First-principles data

r2SCAN with a full core hole gives an O atom (neighbours Ga at 1.90 Å (which has 4 O), Ga at 1.91 Å (4 O), Ga at 1.93 Å (4 O); 2.78 Å from the defect) at an O vacancy (charge 0; the missing O was bonded to 2 Ga and 1 Zn; nearest metals Ga at 1.7 Å, Zn at 1.7 Å, Ga at 2.4 Å, Ga at 3.2 Å and Ga at 3.5 Å) in amorphous Ga-Zn oxide (Ga:Zn = 2:1) (remark: such values missed their lab check; a learned potential made the glass) a ΔE_onset (O K-edge XAS, relative to the same atom without the defect) of 0.01 eV and a defect-induced shift of the same atom's O K-edge absorption centroid of -0.20 eV. r2SCAN with half a core hole gives an O atom (neighbours Zn at 1.89 Å (which has 4 O), Zn at 1.92 Å (4 O), Zn at 1.96 Å (4 O), Zn at 2.04 Å (5 O); 3.36 Å from the defect) at an O vacancy (charge +2; the missing O was bonded to 4 Zn; nearest metals Zn at 1.7 Å, Zn at 2.1 Å, Zn at 2.9 Å, Zn at 2.9 Å and Zn at 3.0 Å) in amorphous indium-zinc oxide (1:5 In:Zn) (remark: such values missed their lab check; a learned potential made the glass) a ΔE_onset (O K-edge XAS, relative to the same atom without the defect) of -0.35 eV and a defect-induced shift of the same atom's O K-edge absorption centroid of 0.32 eV. r2SCAN with a full core hole predicts that an O atom (neighbours Ga at 1.85 Å (which has 4 O), In at 2.06 Å (5 O), In at 2.26 Å (5 O); 3.21 Å from the defect) at an O vacancy (charge 0; the missing O was bonded to 3 In and 1 Zn; nearest metals Zn at 1.7 Å, In at 1.8 Å, In at 2.6 Å, In at 3.1 Å and In at 3.3 Å) in a-InGaZnO4 (cooling rate 3 K/ps) (remark: such values missed their lab check; a learned potential made the glass) has a ΔE_onset (O K-edge XAS, relative to the same atom without the defect) of -0.70 eV and a defect-induced shift of the same atom's O K-edge absorption centroid of -0.06 eV. r2SCAN with half a core hole gives an O atom (neighbours Ga at 1.83 Å (which has 4 O), In at 2.11 Å (5 O), Zn at 2.18 Å (4 O), In at 2.33 Å (6 O); 1.65 Å from the defect) at an O vacancy (charge +2; the missing O was bonded to 1 In, 2 Ga and 1 Zn; nearest metals Zn at 2.2 Å, Ga at 2.3 Å, Ga at 2.4 Å, In at 2.5 Å and Zn at 3.4 Å) in a-In–Ga–Zn–O with cation ratio In:Ga:Zn = 3:1:2 (remark: such values missed their lab check; a learned potential made the glass) a ΔE_onset (O K-edge XAS, relative to the same atom without the defect) of 0.40 eV and a defect-induced shift of the same atom's O K-edge absorption centroid of -0.17 eV. r2SCAN with a full core hole gives an O atom (of a hydroxyl; neighbours In at 2.08 Å (which has 5 O), In at 2.10 Å (5 O); H at 0.997 Å; 1.0 Å from the defect) at interstitial H (charge +1; as a hydroxyl; nearest metals Zn at 2.5 Å, In at 2.6 Å, In at 2.7 Å, In at 3.1 Å and Zn at 3.1 Å) in amorphous indium-zinc oxide (2:1 In:Zn) (remark: such values missed their lab check; a learned potential made the glass; includes a lasting rearrangement of the glass) a ΔE_onset (O K-edge XAS, relative to the same atom without the defect) of 1.16 eV and a defect-induced shift of the same atom's O K-edge absorption centroid of 0.91 eV. r2SCAN with half a core hole predicts that an O atom (neighbours Ga at 1.77 Å (which has 3 O), Zn at 1.96 Å (4 O), Zn at 2.02 Å (4 O); 1.86 Å from the defect) at an O vacancy (charge +2; the missing O was bonded to 1 Ga and 2 Zn; nearest metals Zn at 2.0 Å, Ga at 2.0 Å, Zn at 2.5 Å, Zn at 3.2 Å and Ga at 3.2 Å) in amorphous gallium-zinc oxide (1:5 Ga:Zn) (remark: such values missed their lab check; a learned potential made the glass) has a ΔE_onset (O K-edge XAS, relative to the same atom without the defect) of -1.02 eV and a defect-induced shift of the same atom's O K-edge absorption centroid of 0.08 eV. r2SCAN with a full core hole predicts that an O atom (of a hydroxyl; neighbours Ga at 1.92 Å (which has 4 O), Zn at 2.08 Å (4 O), Zn at 2.22 Å (5 O); H at 0.970 Å; 0.97 Å from the defect) at interstitial H (charge +1; as a hydroxyl; nearest metals Ga at 2.4 Å, Zn at 2.5 Å, Zn at 2.6 Å, Ga at 2.8 Å and Zn at 3.1 Å) in amorphous Ga-Zn oxide (Ga:Zn = 1:2) (remark: such values missed their lab check; a learned potential made the glass) has a ΔE_onset (O K-edge XAS, relative to the same atom without the defect) of 1.83 eV and a defect-induced shift of the same atom's O K-edge absorption centroid of 0.52 eV. r2SCAN with a full core hole predicts that an O atom (of a hydroxyl; neighbours In at 2.21 Å (which has 6 O), In at 2.24 Å (5 O), In at 2.37 Å (6 O); H at 0.992 Å; 0.99 Å from the defect) at interstitial H (charge +1; as a hydroxyl; nearest metals Ga at 2.5 Å, In at 2.6 Å, In at 2.6 Å, In at 2.9 Å and In at 3.1 Å) in amorphous In-Ga-Zn oxide (In:Ga:Zn = 5:1:3) (remark: such values missed their lab check; a learned potential made the glass) has a ΔE_onset (O K-edge XAS, relative to the same atom without the defect) of 1.86 eV and a defect-induced shift of the same atom's O K-edge absorption centroid of 1.19 eV.